* hexagonal O8 Pb6 Si1 (space group P63mc), neutral silicon interstitial (Si_i), relative to the pure elements, supercell of 30 atoms: PET-MAD-S 1.6 (machine-learned potential) energy of formation 0.8 eV
* orthorhombic Ge1 Si1 Ti1 (space group F222), neutral titanium vacancy (VTi) (next to 4 Ge and 6 Si), relative to the pure elements, supercell of 36 atoms: DFT (PBEsol) energy of formation 3.7 eV
* 1T-TiTe2, neutral hydrogen interstitial (H_i), 27-atom host supercell, Te-rich regime: rev-vdW-DF2 energy of formation 0.6 eV
* rutile SnO2 (space group P42/mnm), neutral oxygen interstitial (O_i), 24-atom host supercell, Sn-rich regime: PET-OMat-S (machine-learned potential) energy of formation 4.9 eV